First-principles data

crystal & space group & case & functional & remark & result \\
\hline
LuSH & P63/mmc & - & HSE & - & volume 14.2 Å³ per atom \\
Ir$_{3}$Mn$_{3}$Mo$_{3}$Si$_{2}$Ge & No. 44 & - & MACE-MPA-0 (machine-learned potential) & - & volume 13.7 Å³ per atom \\
VMg$_{3}$O$_{4}$ & No. 13 & - & optB88-vdW & - & largest spin moment on one atom 2.311 μB \\
NiZr$_{2}$Sb & No. 38 & - & r²SCAN & - & volume 19.8 Å³ per atom \\
RhNaCl$_{6}$ & No. 148 & - & SevenNet-0 (machine-learned potential) & doubtful: it relaxed to a cell whose proportions differ from the given one's by over 8% & lowest optical phonon at the zone centre (negative if imaginary) 48.74 cm⁻¹ \\
Cu$_{5}$RhPt$_{2}$ & No. 139 & - & vdW-DF-cx & - & density of states within about 0.2 eV of the Fermi level 0.866 states/eV per atom \\
BiScO$_{3}$ & No. 12 & - & r²SCAN & - & formation energy -2.54 eV per atom \\
AgBSe$_{2}$ & No. 122 & - & r²SCAN & - & lowest optical phonon at the zone centre (negative if imaginary) 27.17 cm⁻¹ \\
MoCu$_{2}$Br$_{6}$ & No. 148 & +1.2% biaxial strain parallel to (0001) & PBEsol+SOC & - & density of states within about 0.2 eV of the Fermi level 0.508 states/eV per atom; largest spin moment on one atom 1.797 μB; largest orbital moment on one atom, in size 0.062 μB \\
CdKP & No. 187 & - & GGA-PBEsol & - & elastic constant C33 38.45 GPa; elastic constant C44 10.82 GPa; Poisson's ratio (Hill average) 0.254; longitudinal speed of sound in a polycrystal 4.040 km/s; transverse speed of sound in a polycrystal 2.320 km/s; elastic Debye temperature 254.2 K \\
Hf$_{2}$ZnCaO$_{6}$ & No. 44 & - & r²SCAN & - & hole mass (harmonic mean over directions) 1.144 m_e \\
AgYMg$_{2}$ & No. 216 & - & GGA-PBEsol & - & elastic constant C44 39.41 GPa; Drude plasma energy (mean over directions) 3.634 eV; resistivity times mean free path, ρλ (mean over directions) 18.94 10⁻¹⁶ Ω m²; Poisson's ratio (Hill average) 0.303; longitudinal speed of sound in a polycrystal 4.376 km/s; transverse speed of sound in a polycrystal 2.324 km/s \\